First-principles data

Within r2SCAN, the (101) surface of magnesium niobate (P2<sub>1</sub>/c) is found to have an E<sub>surf</sub> of 0.9 J/m².
rhombohedral tungsten disulphide was studied in HSE06, where its calculated VBM–CBM gap equals 1.6 eV. Experimentally, WS2 (R3m) has an optical gap of 2.07 eV (3R).
Within HSE06, wolframite-type iron(III) vanadate (P2/c) is found to have a calculated VBM–CBM gap of 2.9 eV. Experimentally, FeVO4 (P-1) has an optical gap of 2.1 eV.
Within r2SCAN, LaNb<sub>3</sub>O<sub>9</sub> (P2<sub>1</sub>/m) (no spin) is found to have a density ρ of 5.10 g/cc and a cohesive energy per atom of 6.87 eV atom⁻¹.
Within r2SCANh, Ca2BiO2(AsO4) (Cmc21) is found to have a calculated smallest direct band-gap energy E<sub>g</sub>,dir of 4.56 eV, a density ρ of 5.22 g/cc and a decomposition energy (negative if stable) of -26 meV/atom.
Within HSE06, CsAgZrTe<sub>3</sub> (Cmcm) is found to have a calculated VBM–CBM gap of 0.3 eV.
The (011) surface of Sc<sub>7</sub>Sb<sub>2</sub>Te<sub>2</sub> (Imm2) was studied in r2SCAN+rVV10, where its E<sub>surf</sub> equals 1.0 J/m².
Ca<sub>5</sub>Ga<sub>2</sub>As<sub>6</sub> (Pbam) was studied in HSE06, where its calculated VBM–CBM gap equals 0.7 eV.